First-principles data

We ran PBE0@PBE on Li₄GeSiS₆ (space group Cm) and found that its calculated widest gap near the Fermi level is 4.129 eV and its calculated gap between filled and empty levels is 4.129 eV.